Simulation summary

WC run on M'-type yttrium orthotantalate, Pc starting geometry finished: energy relative to the P2/c structure = 0.00 meV/atom